Calculated properties

Ba7BiCu4Ir4O24 [#77] was studied in r2SCAN+U, where its bulk modulus equals 114 GPa. Within r2SCAN+rVV10, Ga2Te3 (gallium(III) telluride) [#82] is found to have a bulk modulus of 33 GPa. TlCa2NbO6 [#14] was studied in PBEsol, where its bulk modulus equals 141 GPa. Ti2TaMo3Ru [Pnma] was studied in r2SCAN, where its bulk modulus equals 220 GPa. Lu2Hf2N [#164] was studied in r2SCAN, where its bulk modulus equals 92 GPa. Within r2SCAN+rVV10, TlSbO3 [#182] is found to have a bulk modulus of 44 GPa. BaCa7Cu8N8 [I-4m2] was studied in r2SCAN, where its bulk modulus equals 98 GPa. Ba7Cu4PdIr4O24 [#35] was studied in r2SCAN+U, where its bulk modulus equals 108 GPa. Within r2SCAN+rVV10, EuIn15Te7Se16I [#1] is found to have a bulk modulus of 16 GPa. Within r2SCAN, Zr4TiC5 [C2/m] is found to have a bulk modulus of 232 GPa. Cu5GaRuV6O23 [#4] was studied in r2SCAN+U+rVV10, where its bulk modulus equals 92 GPa. Within r2SCAN, W2AlB4 [#71] is found to have a bulk modulus of 300 GPa. Li4Cr2Si3O10 [#15] was studied in r2SCAN+U, where its bulk modulus equals 80 GPa. Ti3BO [#31] was studied in r2SCAN, where its bulk modulus equals 193 GPa. LaSc(BO3)2 [#4] was studied in r2SCAN, where its bulk modulus equals 114 GPa. Within r2SCAN+rVV10, K2SbAsF10 [P-1] is found to have a bulk modulus of 21 GPa. Within r2SCAN, ordered Mg0.625Hg0.375 [#193] is found to have a bulk modulus of 47 GPa. Sc6V24C25 [#8] was studied in r2SCAN, where its bulk modulus equals 221 GPa. Ca4YO4N [#87] was studied in r2SCAN, where its bulk modulus equals 122 GPa. Y10O9(O2)6 [#2] was studied in r2SCAN+rVV10, where its bulk modulus equals 158 GPa. Na2Pd2Sb [#64] was studied in r2SCAN+rVV10, where its bulk modulus equals 43 GPa. HgCd2F6 [#174] was studied in r2SCAN+rVV10, where its bulk modulus equals 126 GPa. Within r2SCAN, Rb4Nb9O16 [#12] is found to have a bulk modulus of 121 GPa. Sc9B6N4H4 [#156] was studied in r2SCAN, where its bulk modulus equals 151 GPa. AgNb2Se4 [#8] was studied in r2SCAN, where its bulk modulus equals 53 GPa. Within r2SCAN+U, LiAlCr2V2O8 [#20] is found to have a bulk modulus of 172 GPa. Within r2SCAN, CaPoO3 [#62] is found to have a bulk modulus of 76 GPa. Y2ScTiGe2 [#49] was studied in r2SCAN, where its bulk modulus equals 83 GPa. Within r2SCAN+rVV10, ordered Hg0.25Zn0.75Te [#31] is found to have a bulk modulus of 50 GPa. Al15GeTe8S16 [Cm] was studied in r2SCAN+rVV10, where its bulk modulus equals 32 GPa. Within r2SCAN, Ni3GeSe2 [#194] is found to have a bulk modulus of 48 GPa. Y10Rh3Pd27 [#87] was studied in r2SCAN, where its bulk modulus equals 140 GPa.